Computed values

crystal; system; method; remark; result
rhombohedral InGaZnO₄ (R3m) with Sn substituting for 25% of the In (3.1×10²¹ dopants per cm³); crystal with separate Ga and Zn layers, neutral dopants in a periodic supercell, undoped r2SCAN lattice parameters, without SOC; r2SCAN; the same calculation in HSE06 missed its lab check; "calculated energy gap change of the dopant-free host with an equal number of excess electrons in a homogeneous neutralizing background -0.003 eV; absorption-edge blueshift for the pristine host with as many added electrons and a uniform compensating background 1.999 eV; electron optical mass in the jellium-doped pure host at equal carrier density 0.656 m₀; unscreened Drude plasma energy with the dopants replaced by jellium at the same free-electron density 2.54 eV"
Si3Ge (P-4m2) with B on 1.56% of the Ge sites (1.9×10²⁰ cm⁻³); ordered alloy, periodic array of neutral dopants, at the undoped r2SCAN lattice, no spin-orbit coupling; LAK on r2SCAN geometries; the same calculation in HSE06 missed its lab check; "calculated bandgap shift of the undoped host with the same number of holes and a uniform compensating background 0.004 eV; hole optical effective mass (undoped host, same hole concentration, jellium background) 0.329 m₀; unscreened plasmon energy of the undoped host at matched hole density in a homogeneous neutralizing background 0.889 eV"
Nb-substituted 2H-WSe₂ (P63/mmc, 12.5% of the W sublattice, 2.0×10²¹ dopants/cm³); non-SOC calculation, bulk layered phase, ordered array of charge-neutral dopants, undoped lattice constants from r2SCAN+rVV10; LAK on r2SCAN+rVV10 geometries; the same calculation in HSE06 missed its lab check; calculated bandgap shift of the undoped host with the same number of holes and a uniform compensating background 0.001 eV
P6_3mc GaN with a substitutional Be_Ga concentration of 9.2×10²⁰ cm⁻³ (2.08% of Ga sites); periodic neutral impurities, r2SCAN lattice of the undoped host, spin-orbit coupling neglected; r2SCAN; the same calculation in HSE06 missed its lab check; "calculated bandgap shift of the undoped host with the same number of holes and a uniform compensating background 0.022 eV; shift of the absorption edge to higher energy in the dopant-free host with the same number of holes in jellium 0.250 eV; hole optical effective mass (undoped host, same hole concentration, jellium background) 1.46 m₀; unscreened plasmon energy of the undoped host at matched hole density in a homogeneous neutralizing background 0.929 eV"
vanadium-doped 2H-MoS₂ (P63/mmc) at a doping concentration of 2.3×10²¹ cm⁻³ (12.5% of Mo sites); non-SOC calculation, bulk layered phase, ordered array of charge-neutral dopants, undoped lattice constants from r2SCAN+rVV10; TASK on r2SCAN+rVV10 geometries; "the same calculation in HSE06 missed its lab check; the band edge that is followed isn't the host's outermost in this method"; calculated bandgap shift of the undoped host with the same number of holes and a uniform compensating background 0.017 eV
3C-SiC (F-43m) with Bi on 6.25% of the C sites (3.0×10²¹ cm⁻³); periodic array of neutral dopants, at the undoped r2SCAN lattice, no spin-orbit coupling; LAK on r2SCAN geometries; the same calculation in HSE06 missed its lab check; "calculated energy gap change of the dopant-free host with an equal number of excess electrons in a homogeneous neutralizing background -0.103 eV; electron optical mass in the jellium-doped pure host at equal carrier density 0.414 m₀; unscreened Drude plasma energy with the dopants replaced by jellium at the same free-electron density 3.17 eV"
2H-MoSe2 (P63/mmc) with Nb on 2% of the Mo sites (3.2×10²⁰ cm⁻³); bulk layered crystal, periodic array of neutral dopants, at the undoped r2SCAN+rVV10 lattice, no spin-orbit coupling; r2SCAN on r2SCAN+rVV10 geometries; the same calculation in HSE06 missed its lab check; "calculated bandgap shift of the undoped host with the same number of holes and a uniform compensating background 0.004 eV; hole optical effective mass (undoped host, same hole concentration, jellium background) 0.963 m₀; unscreened plasmon energy of the undoped host at matched hole density in a homogeneous neutralizing background 0.680 eV"
4H-SiC (space group P6₃mc) with 0.781% of the C atoms replaced by N (3.8×10²⁰ cm⁻³); dopants: neutral and periodic, site: hexagonal, neighbors: 4 Si, lattice: undoped r2SCAN, site symmetry: 3m, SOC: off; TASK on r2SCAN geometries; "the same calculation in HSE06 missed its lab check; another form is close in energy, and other methods may prefer it"; "calculated energy gap change of the dopant-free host with an equal number of excess electrons in a homogeneous neutralizing background -0.010 eV; electron optical mass in the jellium-doped pure host at equal carrier density 0.390 m₀; unscreened Drude plasma energy with the dopants replaced by jellium at the same free-electron density 1.16 eV"
thallium-doped SiGe (F-43m) with a dopant concentration of 3.7×10²⁰ atoms/cm³ (1.56% of the germanium replaced); non-SOC calculation, ordered alloy host at its undoped r2SCAN lattice constants, periodic neutral impurity array; r2SCAN; the same calculation in HSE06 missed its lab check; "calculated bandgap shift of the undoped host with the same number of holes and a uniform compensating background 0.008 eV; hole optical effective mass (undoped host, same hole concentration, jellium background) 0.299 m₀; unscreened plasmon energy of the undoped host at matched hole density in a homogeneous neutralizing background 1.30 eV"
hexagonal 2H-WS₂ (P63/mmc) with S sites 1.56% occupied by Cl (5.7×10²⁰ dopants/cm³); non-SOC calculation, bulk layered phase, ordered array of charge-neutral dopants, undoped lattice constants from r2SCAN+rVV10; r2SCAN on r2SCAN+rVV10 geometries; the same calculation in HSE06 missed its lab check; calculated energy gap change of the dopant-free host with an equal number of excess electrons in a homogeneous neutralizing background -0.002 eV
SiGe:P (F-43m, N_P = 3.7×10²⁰ cm⁻³, 1.56% of Si sites); ordered-alloy model without spin-orbit coupling, periodic arrangement of neutral dopant atoms, undoped bulk r2SCAN cell dimensions; TASK on r2SCAN geometries; the same calculation in HSE06 missed its lab check; "calculated energy gap change of the dopant-free host with an equal number of excess electrons in a homogeneous neutralizing background -0.013 eV; electron optical mass in the jellium-doped pure host at equal carrier density 0.322 m₀; unscreened Drude plasma energy with the dopants replaced by jellium at the same free-electron density 1.25 eV"
bismuth-doped silicon (Fd-3m) with a substitutional dopant concentration of 7.7×10²⁰ cm⁻³ (1.56 at.%); periodic neutral impurities, r2SCAN lattice of the undoped host, spin-orbit coupling neglected; LAK on r2SCAN geometries; the same calculation in HSE06 missed its lab check; "calculated energy gap change of the dopant-free host with an equal number of excess electrons in a homogeneous neutralizing background -0.004 eV; electron optical mass in the jellium-doped pure host at equal carrier density 0.375 m₀; unscreened Drude plasma energy with the dopants replaced by jellium at the same free-electron density 1.69 eV"
hexagonal 2H-WSe₂ (P63/mmc) with W sites 2% occupied by V (3.2×10²⁰ dopants/cm³); non-SOC calculation, bulk layered phase, ordered array of charge-neutral dopants, undoped lattice constants from r2SCAN+rVV10; r2SCAN on r2SCAN+rVV10 geometries; the same calculation in HSE06 missed its lab check; calculated bandgap shift of the undoped host with the same number of holes and a uniform compensating background 0.005 eV
arsenic-doped germanium (Fd-3m) with a substitutional dopant concentration of 2.0×10²⁰ cm⁻³ (0.463 at.%); periodic arrangement of neutral dopant atoms, undoped bulk r2SCAN cell dimensions, without spin-orbit coupling, E_CBM evaluated at L; TASK on r2SCAN geometries; "the same calculation in HSE06 missed its lab check; the band edge that is followed isn't the host's outermost in this method"; calculated energy gap change of the dopant-free host with an equal number of excess electrons in a homogeneous neutralizing background -0.004 eV
In₂O₃ (Ia-3) doped on O sites at an atomic ratio F/(F + O) = 4.17% (1.9×10²¹ cm⁻³); periodic neutral impurities, r2SCAN lattice of the undoped host, spin-orbit coupling neglected; HSE06 on r2SCAN geometries; this method missed its lab check; "calculated energy gap change of the dopant-free host with an equal number of excess electrons in a homogeneous neutralizing background -0.203 eV; absorption-edge blueshift for the pristine host with as many added electrons and a uniform compensating background 1.597 eV; electron optical mass in the jellium-doped pure host at equal carrier density 0.428 m₀; unscreened Drude plasma energy with the dopants replaced by jellium at the same free-electron density 2.48 eV"
Ta-doped β-Ga₂O₃ (C2/m, 1.67% of Ga sites substituted, 6.3×10²⁰ cm⁻³); neutral impurity under periodic boundary conditions, site surrounded by 6 O, cell held at the undoped r2SCAN lattice, without spin-orbit coupling; TASK on r2SCAN geometries; the same calculation in HSE06 missed its lab check; "calculated energy gap change of the dopant-free host with an equal number of excess electrons in a homogeneous neutralizing background -0.024 eV; absorption-edge blueshift for the pristine host with as many added electrons and a uniform compensating background 0.761 eV; electron optical mass in the jellium-doped pure host at equal carrier density 0.405 m₀; unscreened Drude plasma energy with the dopants replaced by jellium at the same free-electron density 1.47 eV"
InAs:Te (F-43m, N_Te = 6.6×10²⁰ cm⁻³, 3.7% of As sites); periodic dopant array, charge state q = 0, cell fixed to the undoped r2SCAN+rVV10 lattice, no SOC; r2SCAN; the same calculation in HSE06 missed its lab check; calculated energy gap change of the dopant-free host with an equal number of excess electrons in a homogeneous neutralizing background -0.009 eV
GaN (P63mc) with Se on 2.78% of the N sites (1.2×10²¹ cm⁻³); periodic array of neutral dopants, at the undoped r2SCAN lattice, no spin-orbit coupling; LAK on r2SCAN geometries; the same calculation in HSE06 missed its lab check; "calculated energy gap change of the dopant-free host with an equal number of excess electrons in a homogeneous neutralizing background -0.022 eV; absorption-edge blueshift for the pristine host with as many added electrons and a uniform compensating background 1.471 eV; electron optical mass in the jellium-doped pure host at equal carrier density 0.459 m₀; unscreened Drude plasma energy with the dopants replaced by jellium at the same free-electron density 1.91 eV"
Si₃Ge (P-4m2) with a substitutional Bi concentration of 2.5×10²⁰/cm³ (0.694% of Si lattice sites); ordered alloy, periodic array of neutral dopants, site beside 2 Si and 2 Ge, at the undoped r2SCAN lattice, site symmetry mm2, no spin-orbit coupling; TASK on r2SCAN geometries; "the same calculation in HSE06 missed its lab check; another form is close in energy, and other methods may prefer it"; calculated energy gap change of the dopant-free host with an equal number of excess electrons in a homogeneous neutralizing background -0.010 eV
SiGe (F-43m) with Bi on 0.926% of the Si sites (2.2×10²⁰ cm⁻³); ordered alloy, periodic array of neutral dopants, at the undoped r2SCAN lattice, no spin-orbit coupling; TASK on r2SCAN geometries; the same calculation in HSE06 missed its lab check; "calculated energy gap change of the dopant-free host with an equal number of excess electrons in a homogeneous neutralizing background -0.008 eV; electron optical mass in the jellium-doped pure host at equal carrier density 0.306 m₀; unscreened Drude plasma energy with the dopants replaced by jellium at the same free-electron density 0.989 eV"
hexagonal SiC (4H, P6₃mc) with 1.0×10²¹ Al atoms/cm³ occupying 2.08% of the Si positions; dopants: neutral and periodic, site: hexagonal, neighbors: 4 C, lattice: undoped r2SCAN, site symmetry: 3m, SOC: off; HSE06 on r2SCAN geometries; "this method missed its lab check; another form is close in energy, and other methods may prefer it"; "calculated bandgap shift of the undoped host with the same number of holes and a uniform compensating background -0.030 eV; hole optical effective mass (undoped host, same hole concentration, jellium background) 0.986 m₀; unscreened plasmon energy of the undoped host at matched hole density in a homogeneous neutralizing background 1.19 eV"
2H-MoS2 (P63/mmc) with As on 1% of the S sites (3.7×10²⁰ cm⁻³); bulk layered crystal, periodic array of neutral dopants, at the undoped r2SCAN+rVV10 lattice, no spin-orbit coupling; TASK on r2SCAN+rVV10 geometries; "the same calculation in HSE06 missed its lab check; the band edge that is followed isn't the host's outermost in this method"; calculated bandgap shift of the undoped host with the same number of holes and a uniform compensating background 0.003 eV
hexagonal 2H-MoSe₂ (P63/mmc) with Mo sites 3.12% occupied by V (5.0×10²⁰ dopants/cm³); non-SOC calculation, bulk layered phase, ordered array of charge-neutral dopants, undoped lattice constants from r2SCAN+rVV10; r2SCAN on r2SCAN+rVV10 geometries; the same calculation in HSE06 missed its lab check; calculated bandgap shift of the undoped host with the same number of holes and a uniform compensating background 0.007 eV
Si (Fd-3m) with Bi on 1.85% of the Si sites (9.2×10²⁰ cm⁻³); periodic array of neutral dopants, at the undoped r2SCAN lattice, no spin-orbit coupling; r2SCAN; the same calculation in HSE06 missed its lab check; "calculated energy gap change of the dopant-free host with an equal number of excess electrons in a homogeneous neutralizing background -0.010 eV; electron optical mass in the jellium-doped pure host at equal carrier density 0.363 m₀; unscreened Drude plasma energy with the dopants replaced by jellium at the same free-electron density 1.87 eV"